Simulation summary

Task: estimate the rev-vdW-DF2 result for CNH2 on the Al/Ni-terminated (110) surface of NiAl (remark: this method missed its lab check).
Answer: ΔE_form with CH4, NH3 and H2 gases as the energy reference 1.87 eV

Task: estimate the r²SCAN-D4//ωB97X-D3(BJ) result for dissociative ionization of gas-phase WF4Cl by electron impact to give WF3Cl⁺ + F + 2e⁻ (remark: not checked against measurements).
Answer: minimum energy thermochemically required for the reaction at 0 K 13.35 eV

Q: What does RPBE//r²SCAN+rVV10 give for the removal of one surface atom as SO2(g) on MoS2 (monolayer) after 1:2 replacement of sulfur by oxygen (0.7 S nm⁻² replaced) (A = 1.40 nm² per surface cell) (remark: not checked against measurements; an upper bound)?
A: The energy cost of removal at the easiest site found, with any ligands abstracted from the surface is 3.44 eV.

Q: What does r²SCAN ΔSCF give for the Al-Li pair (AlZn–LiZn) in monoclinic IGZO (InGaZnO4) (P2/m, monoclinic) (Ga and Zn ordered in rows, charge 0, atom: Li with 5 O at 1.94 to 2.47 Å, part of the defect) (remark: such values missed their lab check, which had only other elements)?
A: The Li 1s core-level shift with respect to Li_Zn in the -1 charge state is 0.41 eV, the initial-state contribution to the Li 1s core-level shift relative to substitutional Li on the Zn site in charge state -1 is 0.40 eV and the final-state relaxation contribution to the Li 1s BE shift (reference: Li on the Zn sublattice at charge -1) is 0.01 eV.

Q: What does r²SCAN+rVV10//rev-vdW-DF2 give for CH2CH* → C2H2* + H* on Rh(211) (remark: not checked against measurements; the slab's lower magnetic state isn't used)?
A: The energy of reaction with all species adsorbed separately is -0.64 eV.

Task: estimate the ωB97M-V//ωB97X-D3(BJ) result for the gas-phase dissociative electron attachment e⁻ + Ru(PhEt)(dmbd) → Ru(dmbd)⁻ + PhEt (PhEt: ethylbenzene, dmbd: 2,3-dimethylbutadiene) (remark: not checked against measurements).
Answer: minimum energy thermochemically required for the reaction at 0 K 2.88 eV

Task: estimate the rev-vdW-DF2 result for Sn in place of one Si atom in the top plane of the Co/Si-terminated CoSi2(110) surface.
Answer: Sn height above the topmost atoms of the clean surface 0.63 Å, off-centre displacement of the tin atom 0.70 Å, d_min(Sn–Co) 2.59 Å, d_min(Sn–Si) 2.68 Å, net Bader charge of Sn 0.36 e and maximal displacement magnitude among host atoms 0.13 Å

Q: What does ωB97M-V/SMD//B3LYP-D4 give for hydrolytic Si–O scission in aqueous acid (H3O⁺) of the Si(OH)3-OGe(OH)3 cluster representing the oxide of SiGe (associative pathway, 3 additional explicit waters, etchant concentration 1 mol/L) (remark: this method missed its lab check; probably too high, as the hydronium must stay beside the bond)?
A: The electronic energy of the entrance-channel complex relative to the separated-reactant asymptote is -58.9 kJ mol⁻¹, the electronic energy of the first transition structure (Si–O formation accompanied by H transfer) measured from the reactants at infinite separation is -0.4 kJ mol⁻¹, the relative electronic energy of the first intermediate (adduct, separated reactants = 0) is -4.0 kJ mol⁻¹, the second-step (H transfer) transition-state electronic energy relative to the reactants at infinite separation is 9.6 kJ mol⁻¹, the ΔE_elec of INT2 (adduct) vs. separated reactants is -5.4 kJ mol⁻¹ and the relative electronic energy of TS3 (Si-O scission, separated reactants set to zero) is 2.6 kJ mol⁻¹.

Q: What does ωB97M-V//ωB97X-D3(BJ) give for the gas-phase reaction HfCl3(OAc)⁻ → HfCl3⁻ + OAc (remark: not checked against measurements)?
A: The energy change on dissociation at 0 K is 5.30 eV.

Task: estimate the PBE0-D3(BJ) result for the gas-phase reaction [InMe2(OiPr)]2 → 2 InMe2(OiPr) (remark: not checked against measurements).
Answer: ΔH_diss(298 K) 203.9 kJ mol⁻¹ and ΔS of reaction at T = 298 K and p = 1 bar 223 J/(mol K)

Task: estimate the one-shot HSE06 on r²SCAN+rVV10 orbitals and geometries result for a free-standing (111) slab of polar orthorhombic (Pca21) ZrO2 with 2 cation layers (polar c axis, bare surfaces) (remark: not checked against measurements).
Answer: polymorph energy of the bulk from which the slab was cut, measured from the monoclinic (P21/c) bulk 62.4 meV per cation

Q: What does DFT (r2SCAN) give for orthorhombic YNiGe2 (Cmcm, orthorhombic) (setting with a shortest and b longest)?
A: The lattice parameter along the a axis is 4.095 Å, the unit-cell parameter b is 16.651 Å and the unit cell dimension c is 4.128 Å.